DFT results

Task: estimate the DD-RSH-CAM result for boron incorporated on the tellurium sublattice in rhombohedral Bi<sub>3</sub>SbTe<sub>6</sub> in R-3m, #166 (alloy with ordered site occupancy, 3a crystallographic site with 6 adjacent bismuth atoms, 3.26 Å away on average) (remark: spin-orbit coupling matters here, and is left out; a charge may not be stable; an unsure finite-size correction; this method missed its lab check).
Answer: charge-state transition level (5+/+) referenced to the VBM 0.24 eV and charge-state transition level (5+/+) under the CBM 0.32 eV

Task: estimate the DFT-r2SCAN result for interstitial H in amorphous In-Sn-Zn oxide (In:Sn:Zn = 3:1:2) (charge +1, as a hydroxyl whose O is bonded to Zn at 2.07 Å, Zn at 2.08 Å, In at 2.17 Å, with the next O 1.74 Å from H) (remark: a learned potential made the glass; this method's wavenumbers just missed their lab check).
Answer: O-H stretching frequency in the harmonic approximation 3270 cm-1, O–H bond distance 0.988 Å and Bader charge of the hydrogen atom 0.60 e

Q: What does r2SCAN on HSE06 geometries give for F on C's site next to Si on C's site in 4H-SiC in P63mc (4H polytype, charge 0, spin 1/2, on the quasi-cubic site of C and the quasi-cubic site of C, about C1 symmetry, nucleus: C with 4 Si at 1.86 to 1.91 Å, 1.86 Å from the atom with the most spin)?
A: The local spin population from Voronoi analysis is 0.060 electrons.

Q: What does DFT-HSE06 give for the Ga_Al substitutional defect near the Al<sub>2</sub>O<sub>3</sub>/Al<sub>0.25</sub>Ga<sub>0.75</sub>N(0001) interface (interface 1 between Al<sub>0.25</sub>Ga<sub>0.75</sub>N (Ga face, (0001)) and amorphous Al<sub>2</sub>O<sub>3</sub>, 4.8 Å into the Al<sub>2</sub>O<sub>3</sub>, 4 O nearest neighbours) (remark: one site in one model; one charge is only metastable; the glass itself may hold the carrier; this method missed its lab check)?
A: The ε(0/-2) − E<sub>VBM</sub>, a-Al<sub>2</sub>O<sub>3</sub> is 4.40 eV and the (0/-2) charge transition level below the CBM of amorphous Al<sub>2</sub>O<sub>3</sub> is 1.04 eV.

Q: What does DFT-HSE06 give for a near-interface V_O–N defect in the o-Hf<sub>0.5</sub>Zr<sub>0.5</sub>O<sub>2</sub>(100)/a-SiO<sub>2</sub> stack (0.3 Å beyond interface 1, inside orthorhombic Hf<sub>0.5</sub>Zr<sub>0.5</sub>O<sub>2</sub>) (remark: one site in one model; the passivant doesn't stay bonded at the defect)?
A: The IAO charge on the nitrogen atom (q = +4) is 0.16 e and the Hirshfeld spin on the main spin-bearing atom, N, q = +4 is 0.57 μB.

Task: estimate the HSE06 ΔSCF on r2SCAN geometries result for an O atom (neighbours In at 2.11 Å (which has 5 O), In at 2.15 Å (6 O), In at 2.23 Å (4 O), In at 2.38 Å (6 O); 1.89 Å from the defect) at an O vacancy (charge 0; the missing O was bonded to 3 In; nearest metals In at 2.1 Å, In at 2.2 Å, In at 2.8 Å, In at 3.6 Å and In at 3.6 Å) in amorphous multicomponent oxide with In, Ga and Zn cations in a mole ratio of 10:1:1 (remark: not checked against measurements; a learned potential made the glass; it may ionize in a larger cell; includes a lasting rearrangement of the glass).
Answer: O 1s core-level binding energy shift relative to the O average in the defect-free film 0.03 eV

Task: estimate the ωB97X-D3(BJ) result for an intermediate of the gas-phase ligand exchange Nb(CH3)Cl4 + Al(CH3)3 → Nb(CH3)2Cl3 + Al(CH3)2Cl (singlet, with both the old and the new bonds).
Answer: r_Al–Cl (bond formed during the reaction) 2.21 Å and Mayer bond index of the Al-Cl bond that the reaction creates 0.69

Q: What does transition-state theory on r2SCAN+rVV10 give for the reaction Cl* + H* → HCl(g) (recombinative desorption) at facing atoms of two dimer rows (Ge-Cl and Sn-H) on otherwise bare Ge(001)-(2×1) (A = 2.56 nm² per surface cell) (remark: this method missed its lab check on barriers; the products lie above the transition state)?
A: The log₁₀ of the first-order rate constant for barrier crossing at 300 °C, in s⁻¹ is 4.2, the log₁₀ of the first-order rate constant for barrier crossing at 400 °C, in s⁻¹ is 5.5 and the log₁₀ of the first-order rate constant for barrier crossing at 500 °C, in s⁻¹ is 6.5.

Task: estimate the PBEsol + Landauer transport result for H solute at the Σ = 7 (111) twist boundary in face-centred cubic Cu (interstitial segregant, 0.86 atoms/nm² of boundary) (remark: the same calculation in r2SCAN missed its lab check on pure metals' clean boundaries; the solute changed the boundary's structure; may not be converged).
Answer: increase in resistance-area product over the clean boundary 0.003 fΩ m², resistance-area product 0.109 fΩ m², 1 − T̄ (T̄ = mean electron transmission probability) 10.8 % and Landauer conductance per unit area 0.9946 ×10¹⁵ S/m²

Task: estimate the PBEsol on r2SCAN geometries result for interstitially incorporated Mo in amorphous Ta<sub>3</sub>N<sub>5</sub> (charge state 0, averaged over the lowest-energy site in each cell) (remark: not checked against measurements; a learned potential made the glass; charge or spin leaves the guest in some cells).
Answer: insertion energy relative to bulk Mo -1.11 eV and E<sub>sol</sub> (ref. free Mo atom) -8.23 eV

Q: What does DFT-r2SCAN give for a Zn atom (bonded to 4 O; 3.45 Å from the defect) at an O vacancy holding one H (charge +1; as H on metal; the missing O was bonded to 1 Ga and 3 Zn; nearest metals Ga at 1.8 Å, Zn at 2.3 Å, Zn at 2.4 Å, Zn at 2.5 Å and Zn at 3.6 Å) in amorphous Ga-Zn oxide (Ga:Zn = 1:2) (remark: not checked against measurements; a learned potential made the glass; without the cell's charged background, about 0.2 eV higher per unit of positive charge; with the core hole its sign may differ)?
A: The Zn 1s XPS binding energy shift (initial-state approximation) referenced to the mean of all Zn sites in the defect-free film is 0.27 eV and the initial-state ΔBE(Zn 1s) vs. the same atom without the defect is -0.03 eV.

Q: What does RPBE give for a single Pt adatom at an A step (with a square microfacet) of Rh(111)?
A: The E<sub>step</sub> − E<sub>terrace</sub> (adatom at the lower step edge) is -0.926 eV.